Simulation summary

According to PET-OMat-S (machine-learned potential), SnTe2 (Pa-3) (+1.5% biaxial strain in the (111) plane) has an energy relative to the unstrained cell of 1.515 meV/atom and a mean in-plane stress, positive in tension of 0.422 GPa.
At the SevenNet-0 (machine-learned potential) level, Hg2Be3Se3Te2 (Cm, no. 8) (+1% [010] uniaxial strain) shows an energy relative to the unstrained cell of 0.356 meV/atom and a uniaxial stress, positive in tension of 0.472 GPa.
According to SevenNet-0 (machine-learned potential), Ag2FeSnS4 (Fmm2) (+1% biaxial strain in the (001) plane) has an energy relative to the unstrained cell of 0.636 meV/atom and a mean in-plane stress, positive in tension of 0.435 GPa.
According to DFT (PBEsol), HfTaV2C4 (C2/m) (+4.5% uniaxial strain along [100]) has an energy relative to the unstrained cell of 29.16 meV/atom and a uniaxial stress, positive in tension of 20.70 GPa.